Computed values

compound; symmetry; system; functional; remark; result
(001)-oriented SnF4 surface; -; reaction Sn* + 4 F* + 3 Hdmae(g) → Sn vacancy + SnF(dmae)3(g) + 3 HF(g) (dmae = 2-dimethylaminoethoxide) at a top Sn atom (originally bonded to 6 F), 1.65 nm² slab cell; HSE06-D3(BJ)//r2SCAN+rVV10; r2SCAN+rVV10 missed its lab check on which materials etch; overall energy of reaction per atom etched 3.39 eV
the aqueous cleavage of the Nb-N bond of NbO(OH)2-NHNbO(OH)2 (a cluster model of the oxidised surface of a nitride of Nb) by F⁻; -; 3 further explicit waters, etchant at 1 mol/L, a path on which the metal first binds the new group; ωB97M-V/C-PCM//B3LYP-D4; "this method missed its lab check; the change with temperature is unreliable; the metal has fewer neighbors than in many solids, so may react far more easily than its film; the metal may hold too few waters; ωB97M-V's barriers on metals are below measured ones; forms with a further bridge, which can be much lower, were left out"; lg(k/s⁻¹) per bond from Eyring theory at 80 °C and c(etchant) = 1 mol/L 10.6
Cu (fcc) sigma-7 (321)[-111] symmetric tilt grain boundary with F solute; -; Γ = 1/0.96 atoms/nm²; GGA-PBEsol; the same calculation in r2SCAN missed its lab check; solute binding energy at the most stable site relative to a substitutional site in bulk Cu, negative if bound -1.00 eV
β-Si3N4(0001) with 6.0 F and 6.0 NH per nm²; -; ligand transfer F* + Hhfac → hfac* + HF, which hands hfac to a top Si atom (originally bonded to 3 N and 1 F), 1.50 nm² cell; r2SCAN+rVV10; this method missed its lab check on barriers; "E(TS) − E(adsorbed state) 2.18 eV; transition-state energy vs. reactants at infinite separation 1.55 eV; reverse activation energy from the adsorbed products 1.20 eV; largest cumulative energy rise from any state to a later one on the reaction and desorption pathway 2.18 eV"
fluorinated w-ZnO(10-10), 11.9 F nm⁻²; -; "C atom (in C5H7O2; bonded to O and 2 C; one of 2 alike) of reacted acetylacetone (enol) (split into C5H7O2 (on Zn) and H (on O)), adsorption density 0.75 nm⁻²"; r2SCAN ΔSCF on r2SCAN+rVV10 geometries; "not checked against measurements; the surface is metastable, as it has a lower form; other products may be lower"; "C 1s CLS relative to the C bonded to O and 2 C in gas-phase acetylacetone (Hacac), with C–O bond 1.25 Å and C–C bonds 1.43 to 1.50 Å 0.23 eV; initial-state part of the C 1s shift (relative to C bonded to O and 2 C in gaseous Hacac, C-O 1.25 Å, C-C 1.43 to 1.50 Å) 1.69 eV; final-state (screening) part of the C 1s shift (relative to C bonded to O and 2 C in gaseous Hacac, C-O 1.25 Å, C-C 1.43 to 1.50 Å) -1.46 eV"
γ-InSe; -; point defect Pd_i; HSE06; -; closest palladium–selenium distance, charge state +1 2.63 Å
Ni2Si; Pnma; interstitial B, another low site, B next to 6 Ni and 3 Si, 1.30 Å from the nearest ideal Si site; r²SCAN; not checked against measurements; E − E_ref (no ZPE, ref. = most stable site in r2SCAN, with B adjacent to 5 Ni + 3 Si) 0.08 eV
bare Mo(110); -; "O atom (bonded to C and Ru, and to Mo of the surface; one of 3 alike) of intact adsorbed Ru(acac)3, coverage 0.65 per nm²"; RPBE ΔSCF on r2SCAN+rVV10 geometries; "not checked against measurements; partly dissociated, with a bond stretched by over 18%; at best metastable, as a reacted form is lower"; work-function-corrected O 1s binding energy shift vs. O with 2 bonded H neighbours in H2O vapour (Φ of the adsorbate-free surface added) -3.88 eV
thulium-doped ZrO2 in the polar Pca2_1 phase, Tm on 6.25% of cation sites with compensating V_O on 1.56% of O sites; -; cell and ions relaxed to zero stress, single Zr30Tm2O63 SQS cell, single-domain state, 1 along the long axis, 3 along P measured from the fluorite phase; HSE06; not checked against measurements; "elastic modulus C11 337 GPa; elastic modulus C22 390 GPa; elastic modulus C33 389 GPa; elastic modulus C23 129 GPa; elastic modulus C13 102 GPa; elastic modulus C12 134 GPa"
VN; P-6m2; point defect Ni_N, chemical potentials bounded by the elemental phases or spontaneous vacancy formation, competing compounds not considered; RPBE on r2SCAN geometries; not checked against measurements; "dissolution energy of Ni from bulk Ni (V-rich) 4.86 eV; dissolution energy of Ni from bulk Ni (N-rich) 6.81 eV"
GaAs; -; point defect Au_Ga, N↑ − N↓ equivalent to 2 μB at q = 0 and 1 μB at q = -1; DD-r2SCAN; "the spin is unsure; such values missed their lab check"; "emission FWHM at 0 K for electron capture in charge state 0 0.09 eV; free-to-bound emission linewidth at 0 K (hole capture in charge state -1) 0.09 eV"
α-quartz SiO2; P3_221; Cu_i–Ga_Si complex, charge +1, spin 1/2, about C1 symmetry, nucleus: Cu with 4 O at 1.85 to 2.37 Å, part of the defect and with the most spin; r2SCAN on HSE06 geometries; "transition-metal guests' couplings missed their lab check; much of the isotropic part may be the PAW potential's error; the orbital term is left out, and may be large"; A_iso(⁶³Cu) -50.8 MHz
aqueous oxidation of the Si-Si bond of SiH2(NH2)-SiH3 (a cluster model of silicon-rich nitride) by H2O2; -; 1 M etchant, +3 explicit H2O, multi-step oxidation; ωB97M-V/C-PCM//B3LYP-D4; this method missed its lab check; "Gibbs free energy of association of the separated reactants into the reactant complex at 25 °C 21.7 kJ/mol; free energy ΔG of the first reaction intermediate (scissile bond intact) relative to the separate reactants at 25 °C 49.5 kJ/mol; relative Gibbs free energy of transition state 2 vs. separated reactants, Si–O bond forming and Si–O bond breaking, at 25 °C 62.4 kJ/mol; ΔG of the second intermediate vs. separated reactants (adduct, 25 °C) -17.9 kJ/mol; Gibbs free energy of the product complex relative to the separated reactants at 25 °C -547.8 kJ/mol"
otherwise H-passivated (110) surface of Ge; -; band of the scissor of SiH2 bonded to Ge and Si (one mode per cell) at the reacting site after the step Si2H6(g) → Si2H5* + H* (at two bonded surface atoms (bare Ge and bare Ge)), 1.4 nm² per periodic cell; r2SCAN+rVV10; "not checked against measurements; the product may have lower forms"; integrated IR absorption intensity per cell, polarised along the surface normal 8.2 km/mol
NiSi; Pnma; iridium impurity atoms dissolved, chemical potentials bounded by the elemental phases or spontaneous vacancy formation, competing compounds not considered; optB86b-vdW on r2SCAN geometries; the same calculation in r2SCAN missed its lab check; "activation energy for Ni-vacancy-mediated diffusion at equilibrium under Ni-rich conditions, referenced to the most stable site 4.63 eV; activation energy for Ni-vacancy-mediated diffusion at equilibrium under Si-rich conditions, referenced to the most stable site 3.65 eV"
the reaction cyclo[CCCH2CHCCCHCH]* → CCH2CHCCCHCHC* on Ir(100); -; -; optB88-vdW//rev-vdW-DF2; the same calculation in rev-vdW-DF2 missed its lab check; Ea from the adsorbed reactant 1.19 eV
a-GaZnO (Ga:Zn = 1:1); -; "Ga atom (bonded to 5 O; 3.38 Å from the defect) at an O vacancy holding one H (charge -1; as H on metal; the missing O was bonded to 2 Ga and 1 Zn; nearest metals Ga at 1.8 Å, Ga at 1.8 Å, Zn at 2.4 Å, Zn at 3.0 Å and Zn at 3.3 Å)"; r²SCAN; "such values missed their lab check; a learned potential made the glass; metals trap two of the electrons"; "⁷¹Ga NMR quadrupolar coupling parameter C_Q -20.6 MHz; asymmetry parameter of the nuclear quadrupole interaction 0.72"
Br/4H-SiC(11-20) at 7.5 Br per nm², starting from the bare surface; -; removal of one surface atom as SiBr4(g), 1.07 nm² slab cell; r2SCAN+rVV10; "not checked against measurements; an upper bound"; energy of removal at the most favourable site found, using surface ligands where any are needed 3.91 eV
Al–O bond cleavage in AlCl2(H2O)-OAl(OH)2(H2O) (a cluster model of Al2O3) by H2O2 in aqueous solution with the reagent's O–O bond left intact; -; pathway with the entering group first bound to the metal, at 1 M etchant with 3 more explicit waters; ωB97M-V/C-PCM//B3LYP-D4; "this method missed its lab check; the change with temperature is unreliable; the metal has fewer neighbors than in many solids, so may react far more easily than its film; the metal may hold too few waters; ωB97M-V's barriers on metals are below measured ones; forms with a further bridge, which can be much lower, were left out"; lg(k/s⁻¹) per bond from Eyring theory at 80 °C and c(etchant) = 1 mol/L 4.6
monoclinic HfO2; -; point defect Ag_i, charge 0, spin 1/2, about C1 symmetry, nucleus: Ag with 3 O at 2.13 to 2.32 Å and 4 Hf at 2.57 to 2.83 Å, part of the defect and with the most spin; r2SCAN on HSE06 geometries; "transition-metal guests' couplings missed their lab check; this charge is never the stable one"; b(¹⁰⁷Ag) (A∥ = a + 2b) -10.7 MHz
Si; Fd-3m; Ta_Si at the 60° perfect dislocation, Burgers vector 1/2⟨110⟩, line along ⟨110⟩, glide plane (111), core structure: glide set, with a 5/7 ring and its core atoms paired along the line, one defect per 15.4 Å of line; r²SCAN; not checked against measurements; "bulk defect level (+1/0) above Ev 0.15 eV; bulk defect level (0/-1) above Ev 0.51 eV"
amorphous Al2O3/amorphous InGa3Zn2O8 heterostructure; -; "O atom (bonded to 3 Ga at 1.96 to 2.02 Å and 1 In at 2.24 Å; 3.0 Å from the defect's centre; 6.3 Å into the amorphous InGa3Zn2O8 from the other interface) at interstitial O (charge -2; 6.5 Å into the amorphous InGa3Zn2O8 from the interface) in a stack"; PBEsol ΔSCF on HSE06 geometries; "atoms' shifts narrowly missed their lab check; one small model of the interface; includes a wider rearrangement of the stack; atoms move off their sites"; "ΔEB(O 1s) relative to the same atom in the defect-free system -0.99 eV; O 1s chemical shift due to initial-state effects, relative to the same atom in the defect-free system -1.21 eV; core-hole screening contribution to the O 1s shift with respect to the same atom in the absence of the defect 0.22 eV"
amorphous In-Ga oxide (In:Ga = 2:1); -; "Ga atom (neighbours O at 1.84, 1.87, 1.89, 1.99 and 2.16 Å; nearest metal Ga at 2.86 Å), defect-free, quenched sample 6"; r2SCAN ΔSCF; "not checked against measurements; a learned potential made the glass"; XPS chemical shift ΔEb of the Ga 2p level relative to its mean in the defect-free film 0.05 eV
sapphire (Al2O3); -; V_O–La_Al complex, N↑ − N↓ equivalent to 1 μB at q = +3 and 0 μB at q = +2; HSE06; "from an extrapolated curve; such barriers missed their lab check, and real ones can be far lower"; Marcus barrier for valence-band hole capture by the +2 charge state 0.25 eV
(10-12) twin boundary of WC-structure TaN doped with H on an interstitial site; -; solute at its minimum-energy site, area per solute 0.69 nm²; r²SCAN; -; "shortest H-Ta distance from the solute 1.93 Å; shortest H-N distance from the solute 2.36 Å; QTAIM charge of the H solute -0.60 e; V_Vor(H solute) 10.9 Å³"
quartz-type GeO2; -; V_O–Hf_Ge complex, ground-state structure at each charge state q; HSE06; "energies and stresses disagree on it; not checked against measurements"; "relaxation volume in charge state +2 with the Fermi level at the valence band maximum 2.5 Å³; relaxation volume of the defect with charge +2, electron chemical potential at the CBM 20.5 Å³"
AlAs; -; point defect C_As, charge -1, Td symmetry, local vibrational mode: the 3rd highest of 4, mostly of atoms other than the defect's C, degenerate, in a phonon gap; r²SCAN; -; "fraction of the mode's kinetic energy on an Al atom 2.03 Å from the defect's C (largest fraction among 4 such atoms) 0.28; fraction of the mode's kinetic energy on an Al atom 2.03 Å from the defect's C (2nd largest fraction among 4 such atoms) 0.27; kinetic energy distribution (KED) fraction for the 3rd most contributing of 4 Al atoms located 2.03 Å from the defect C 0.12; 4th largest fractional contribution to the kinetic energy of the mode among the 4 aluminum atoms 2.03 Å from the defect's carbon atom 0.06; fraction of the mode's kinetic energy on a nearby As atom (larger contribution of 2 such atoms) 0.06; squared amplitude of the normalized mass-weighted eigenvector on a nearby As atom (smaller value of 2 such atoms) 0.05"
AlN (10-10) facet with one Al–NH2 bond per top Al and one N–H bond per top N; -; "reaction N-AlMeCl* + H → N-AlMe* + HCl (ligand's removal by a hydrogen atom; following N-H* + AlMe2Cl → N-AlMeCl* + CH4; the grafted Al is bonded to one N and one NH2 of the surface), A_cell = 0.93 nm²"; RPBE//r2SCAN+rVV10; not checked against measurements; "E(pre-reaction complex) − E(surface) − E(gas-phase reactant) 0.00 eV; ΔE_rxn (separated reactants → separated products) 0.39 eV; relative energy of the adsorbed product state before desorption (separated reactants = 0) 1.05 eV"
pristine Rh(111) slab; -; band of the symmetric Rh-F stretch of F bonded to three Rh (one mode per cell) at the reacting site before the step F* + BF2* → BF3 (earlier: BF3 dissociates at its bond to F), 1.0 nm² per periodic cell; r2SCAN+rVV10; such values missed their lab check in r2SCAN+rVV10; wave number (harmonic) 366 1/cm
SiH3N(CH3)2(ads) → N(CH3)2(ads) + SiH3(ads) on Si-terminated MoSi2(112) (tetragonal phase) precovered with 6.5×10¹⁴ Br atoms/cm²; -; slab cell with a surface area of 1.24 nm²; harmonic transition-state theory on RPBE//rev-vdW-DF2; "the surface itself rearranges; the layer rearranges into a higher form than its reference, and a lower one may exist; the layer has a lower arrangement that the search missed; the barrier may be too high, as the path starts above the reactants' lowest state; may be too fast, as any rise to the separated fragments isn't counted; the reactant is unbound in this method, so this means little"; "log₁₀ of the forward rate constant kf (s⁻¹) at 200 °C -8.4; log₁₀ of the forward rate constant kf (s⁻¹) at 300 °C -4.7; log₁₀ of the forward rate constant kf (s⁻¹) at 400 °C -2.1"
an N vacancy with added H near the interface of Si3N4 on the polar faces of Al0.25Ga0.75N; -; 1.4 Å into the Al0.25Ga0.75N from interface 1, the metal face, (0001), of Al0.25Ga0.75N against Si3N4; HISS; "one site in one model; the passivant doesn't stay bonded at the defect; its depth differs with its charge; not checked against measurements"; passivation energy referenced to molecular H2 (negative = exothermic, EF at mid-gap of Al0.25Ga0.75N) -0.52 eV
metathesis reaction SiBr4 + SiH(CH3)3 → SiHBr3 + SiBr(CH3)3 in the gas phase; -; -; transition-state theory with Eckart tunneling on ωB97M-V//ωB97X-D3(BJ); not checked against measurements; "log10 of the bimolecular rate constant in cm³/(molecule·s) at 100 °C (high-pressure limit) -37.0; log10 of the bimolecular rate constant in cm³/(molecule·s) at 200 °C (high-pressure limit) -32.2; log10 of the bimolecular rate constant in cm³/(molecule·s) at 300 °C (high-pressure limit) -29.1; log10 of the bimolecular rate constant in cm³/(molecule·s) at 400 °C (high-pressure limit) -26.9"